Simulation summary

- ordered Sr0.8Ca0.2O in I4/m: DFT-PBEsol elastic constant C33 188.5 GPa, elastic constant C44 57.45 GPa, Poisson's ratio (Hill average) 0.236, longitudinal speed of sound in a polycrystal 6.096 km/s, transverse speed of sound in a polycrystal 3.585 km/s, elastic Debye temperature 467.9 K
- IrAl6Si2 in P-62m: MACE-MPA-0 (machine-learned potential) lowest optical phonon at the zone centre (negative if imaginary) 81.59 cm⁻¹
- BaRaCaTeO6 in F-43m: DFT (r2SCAN) calculated smallest direct gap 4.001 eV
- L10 NiPd: OFR2 volume 13 Å³/atom
- CaCo2O6 in P-31m: hybrid DFT (HSE06) formation energy -1.1 eV/atom
- Zr3IrCuNiAl3 in P-6: TPSS formation energy -0.7 eV/atom
- Ba3CaSe4 in Cmmm: DFT (r2SCAN) formation energy -2.3 eV/atom
- PtAl in Pnma: DFT (LDA) density of states within about 0.4 eV of the Fermi level 0.308 states/eV per atom